* AlCu4In3O8 in No. 12, -1.5% biaxial strain in the (001) plane: GGA-PBEsol E(ε) − E(0) 4.774 meV atom⁻¹, average of the two in-plane principal stresses (tension taken as positive) -3.793 GPa